Computed values

transition-state theory on HSE06-D3(BJ)//r2SCAN+rVV10 predicts that the reaction Si-H* + SiH3(NiPr2) → Si-SiH3* + HNiPr2 (ligand exchange on a hydrogen-ended surface) on 4H-SiC(0001), with one H on each top Si atom (0.98 nm² cell) (remark: not checked against measurements; a lower path may exist; on the hexagonally stacked one of this polytype's two terraces; this method's largest rise lies between other states) has a log_10 k(100 °C) for barrier crossing by the adsorbed reactant (k in s⁻¹) of -14.1, a log_10 k(200 °C) for barrier crossing by the adsorbed reactant (k in s⁻¹) of -8.6, a log_10 k(300 °C) for barrier crossing by the adsorbed reactant (k in s⁻¹) of -5.0 and a log_10 k(400 °C) for barrier crossing by the adsorbed reactant (k in s⁻¹) of -2.5.

transition-state theory on HSE06-D3(BJ)//r2SCAN+rVV10 with a ωB97M-V cluster correction gives the reaction Si-N-H* + TaCl5 → Si-N-TaCl4* + HCl (next cycle's ligand exchange; following N-H* + SiCl4 → N-SiCl3* + HCl and then N-SiCl3* + NH3 → N-SiCl2(NH2)* + HCl and then N-SiCl2(NH2)* + NH3 → N-SiCl(NH2)2* + HCl and then N-SiCl(NH2)2* + NH3 → N-Si(NH2)3* + HCl; the grafted Si is bonded to one NH of the surface) on β-Si3N4(0001) surface with 6.0 NH2/nm² and 6.0 NH/nm² (1.50 nm² cell) (remark: r2SCAN+rVV10 missed its lab check on barriers; a higher saddle may lie on the way) a log_10 k(100 °C) for barrier crossing by the adsorbed reactant (k in s⁻¹) of -2.2, a log_10 k(200 °C) for barrier crossing by the adsorbed reactant (k in s⁻¹) of 0.9, a log_10 k(300 °C) for barrier crossing by the adsorbed reactant (k in s⁻¹) of 2.9 and a log_10 k(400 °C) for barrier crossing by the adsorbed reactant (k in s⁻¹) of 4.3.

transition-state theory on HSE06-D3(BJ)//r2SCAN+rVV10 with a ωB97M-V cluster correction predicts that the reaction O-GaEt(OH)* + H2O → O-Ga(OH)2* + C2H6 (co-reactant's ligand exchange; following O-H* + GaEt3 → O-GaEt2* + C2H6 and then O-GaEt2* + H2O → O-GaEt(OH)* + C2H6; the grafted Ga is bonded to one O and one OH of the surface) on α-cristobalite SiO2(101) with a single-silanol surface concentration of 4.9 × 10¹⁴ cm⁻² (1.63 nm² cell) (remark: r2SCAN+rVV10 missed its lab check on barriers; a higher saddle may lie on the way) has a log_10 k(400 °C) for barrier crossing by the adsorbed reactant (k in s⁻¹) of -1.1.

transition-state theory on ωB97M-V//r2SCAN+rVV10 gives the ligand transfer F* + GaCl3 → Cl* + GaFCl2, which hands Cl to a top Hf atom (originally bonded to 5 F and 1 O) on a-HfO2 surface, F surface density 6.7 nm⁻² (1.19 nm² cell) (remark: r2SCAN+rVV10 missed its lab check on barriers; a higher saddle may lie on the way; a lower path may exist; one patch of a glass that a learned potential made; the barrier may be largely the molecule's release from another site; the products lie above the transition state; the surface is metastable, as it has a lower form) a base-10 logarithm of the forward rate constant in s⁻¹ at 150 °C, with the adsorbed state as the initial state of 4.2, a base-10 logarithm of the forward rate constant in s⁻¹ at 250 °C, with the adsorbed state as the initial state of 5.7 and a base-10 logarithm of the forward rate constant in s⁻¹ at 350 °C, with the adsorbed state as the initial state of 6.7.

transition-state theory on r2SCAN+rVV10 gives the reaction Si-H* + Ti(C5Me5)(OMe)3 → Si-Ti(C5Me5)(OMe)2* + MeOH (ligand exchange on a hydrogen-ended surface) on hydrogen-passivated Si(100)-2×1 surface with one H bonded to each dimer Si atom (1.18 nm² cell) (remark: not checked against measurements; the products lie above the transition state; the saddle may be that of another motion) a log_10 k(100 °C) for barrier crossing by the adsorbed reactant (k in s⁻¹) of -4.6, a log_10 k(200 °C) for barrier crossing by the adsorbed reactant (k in s⁻¹) of -1.0, a log_10 k(300 °C) for barrier crossing by the adsorbed reactant (k in s⁻¹) of 1.4 and a log_10 k(400 °C) for barrier crossing by the adsorbed reactant (k in s⁻¹) of 3.1.

transition-state theory on RPBE//r2SCAN+rVV10 predicts that the reaction H* + H* → H2(g) (recombinative desorption) at two neighbouring top atoms (In-H and In-H) on InN (0001) face covered with adsorbed hydrogen (H on three top atoms in four, 1.30 nm² cell) (remark: r2SCAN+rVV10 missed its lab check on barriers) has a log10 of the rate coefficient for crossing the barrier, in s⁻¹, at 400 °C of 5.1, a log10 of the rate coefficient for crossing the barrier, in s⁻¹, at 550 °C of 6.6 and a log10 of the rate coefficient for crossing the barrier, in s⁻¹, at 700 °C of 7.6.

transition-state theory on rev-vdW-DF2//r2SCAN+rVV10 gives the reaction InCl3(g) → InCl2* + Cl* (dissociative adsorption; InCl2 goes to the Ge rest atom and Cl to the Ge adatom) at an adatom and the nearest rest atom (bare Ge and bare Ge) on clean Ge(111)-2×2 with adatoms (1.66 nm² cell) (remark: r2SCAN+rVV10 missed its lab check on barriers; the saddle may be that of another motion) a base-10 logarithm of the rate constant (s⁻¹) at 300 °C, with the adsorbed state as the initial state of 9.1, a base-10 logarithm of the rate constant (s⁻¹) at 400 °C, with the adsorbed state as the initial state of 9.5 and a base-10 logarithm of the rate constant (s⁻¹) at 500 °C, with the adsorbed state as the initial state of 9.9.

transition-state theory on HSE06-D3(BJ)//r2SCAN+rVV10 predicts that the reaction O-H* + TiF4 → O-TiF3* + HF (first ligand exchange) on hydroxylated α-Al2O3(0001), with 15.3 bridging OH per nm² (1.37 nm² cell) (remark: r2SCAN+rVV10 missed its lab check on barriers) has a log_10 k(100 °C) for barrier crossing by the adsorbed reactant (k in s⁻¹) of 8.8, a log_10 k(200 °C) for barrier crossing by the adsorbed reactant (k in s⁻¹) of 9.6, a log_10 k(300 °C) for barrier crossing by the adsorbed reactant (k in s⁻¹) of 10.1 and a log_10 k(400 °C) for barrier crossing by the adsorbed reactant (k in s⁻¹) of 10.5.

transition-state theory on rev-vdW-DF2//r2SCAN+rVV10 predicts that the reaction O-ZnEt* + H2O → O-Zn(OH)* + C2H6 (co-reactant's ligand exchange; following O-H* + ZnEt2 → O-ZnEt* + C2H6; the grafted Zn is bonded to one O and one OH of the surface) on hydroxylated rutile SnO2(110) with terminal OH at 4.7 nm⁻² and bridging OH at 4.7 nm⁻² (1.29 nm² cell) (remark: r2SCAN+rVV10 missed its lab check on barriers; a lower path may exist; sensitive to the slab's thickness) has a base-10 logarithm of the rate constant (s⁻¹) at 300 °C, with the adsorbed state as the initial state of 3.5 and a base-10 logarithm of the rate constant (s⁻¹) at 400 °C, with the adsorbed state as the initial state of 4.9.

transition-state theory on r2SCAN+rVV10 gives the reaction TaCl5 → TaCl4* + Cl* (dissociative adsorption) on clean rhodium (111) surface (0.99 nm² cell) (remark: this method missed its lab check on barriers; r2SCAN+rVV10's magnetism here may be an artefact) a base-10 logarithm of the rate constant (s⁻¹) at 100 °C, with the adsorbed state as the initial state of 11.2, a base-10 logarithm of the rate constant (s⁻¹) at 200 °C, with the adsorbed state as the initial state of 11.4, a base-10 logarithm of the rate constant (s⁻¹) at 300 °C, with the adsorbed state as the initial state of 11.5 and a base-10 logarithm of the rate constant (s⁻¹) at 400 °C, with the adsorbed state as the initial state of 11.6.

transition-state theory on HSE06-D3(BJ)//r2SCAN+rVV10 gives the reaction O-H* + MgCp2 → O-Mg(C5H5)* + CpH (first ligand exchange) on hydroxylated wurtzite ZnO(10-10) with 3.0 singly coordinated (terminal) OH, 3.0 bridging OH and 3.0 H2O per nm² (1.34 nm² cell) (remark: r2SCAN+rVV10 missed its lab check on barriers; a higher saddle may lie on the way; other bonds change too) a base-10 logarithm of the rate constant (s⁻¹) at 100 °C, with the adsorbed state as the initial state of 7.1, a base-10 logarithm of the rate constant (s⁻¹) at 200 °C, with the adsorbed state as the initial state of 8.4, a base-10 logarithm of the rate constant (s⁻¹) at 300 °C, with the adsorbed state as the initial state of 9.2 and a base-10 logarithm of the rate constant (s⁻¹) at 400 °C, with the adsorbed state as the initial state of 9.8.

transition-state theory on r2SCAN+rVV10 predicts that the ligand transfer F* + SiCl(CH3)3 → Cl* + SiF(CH3)3, which hands Cl to a top Hf atom (originally bonded to 6 F) on HfF4 (amorphous) (1.39 nm² cell) (remark: this method missed its lab check on barriers; one site of one small amorphous model) has a base-10 logarithm of the forward rate constant in s⁻¹ at 150 °C, with the adsorbed state as the initial state of 5.4, a base-10 logarithm of the forward rate constant in s⁻¹ at 250 °C, with the adsorbed state as the initial state of 6.8 and a base-10 logarithm of the forward rate constant in s⁻¹ at 350 °C, with the adsorbed state as the initial state of 7.7.

transition-state theory on rev-vdW-DF2//r2SCAN+rVV10 predicts that the etch step (*N)(*O)2Si(NH2) + HCl(g) → (*O)2SiCl(NH2) + *NH (HCl breaking the Si-N back bond) on amorphous Si2N2O with 1.7 NH2, 3.4 OH and 3.4 NH per nm² (at the Si that starts bonded to O at 1.63, O at 1.64, N at 1.71 and N at 1.72 Å, whose 1.72 Å bond breaks, 1.18 nm² cell) (remark: r2SCAN+rVV10 missed its lab check on barriers; a proton is already shared or passed in the adsorbed state; its edge-sharing tetrahedra may be unusually reactive; one patch of a glass that a learned potential made; one site of one small amorphous model; the surface is metastable, as it has a lower form) has a log10 of the forward rate constant (s⁻¹) at 25 °C, starting from the adsorbed reactant of -7.7, a log10 of the forward rate constant (s⁻¹) at 250 °C, starting from the adsorbed reactant of 1.2 and a log10 of the forward rate constant (s⁻¹) at 600 °C, starting from the adsorbed reactant of 6.0.

transition-state theory on HSE06-D3(BJ)//r2SCAN+rVV10 gives the reaction H2S(g) → SH* + H* (dissociative adsorption; SH goes to the Ga atom and H to the As atom) at two top atoms that face each other across a trough (bare Ga and bare As) on adsorbate-free GaAs(110) (1.35 nm² cell) (remark: r2SCAN+rVV10 missed its lab check on barriers) a base-10 logarithm of the rate constant (s⁻¹) at 400 °C, with the adsorbed state as the initial state of 10.3, a base-10 logarithm of the rate constant (s⁻¹) at 550 °C, with the adsorbed state as the initial state of 10.7 and a base-10 logarithm of the rate constant (s⁻¹) at 700 °C, with the adsorbed state as the initial state of 11.0.

transition-state theory on rev-vdW-DF2//r2SCAN+rVV10 gives the reaction CH3* + H* → CH4(g) (recombinative desorption) at facing atoms of two dimer rows (Si-CH3 and Ge-H) on otherwise H-passivated Si(001)-(2 × 1) surface (2.36 nm² cell) (remark: r2SCAN+rVV10 missed its lab check on barriers) a log_10 of the elementary rate constant k in s⁻¹ for passage over the barrier at T = 400 °C of -5.2, a log_10 of the elementary rate constant k in s⁻¹ for passage over the barrier at T = 600 °C of -1.0, a log_10 of the elementary rate constant k in s⁻¹ for passage over the barrier at T = 800 °C of 1.6 and a log_10 of the elementary rate constant k in s⁻¹ for passage over the barrier at T = 1000 °C of 3.3.

transition-state theory on HSE06-D3(BJ)//r2SCAN+rVV10 predicts that the reaction AsH3(g) → AsH2* + H* (dissociative adsorption; AsH2 goes to the Ga rest atom and H to the Ga adatom) at an adatom and the nearest rest atom (bare Ga and bare Ga) on Ga-adatom-stabilized clean GaN(0001)-(2×2) surface (1.05 nm² cell) (remark: r2SCAN+rVV10 missed its lab check on barriers) has a base-10 logarithm of the rate constant (s⁻¹) at 700 °C, with the adsorbed state as the initial state of 10.2, a base-10 logarithm of the rate constant (s⁻¹) at 900 °C, with the adsorbed state as the initial state of 10.7 and a base-10 logarithm of the rate constant (s⁻¹) at 1100 °C, with the adsorbed state as the initial state of 11.0.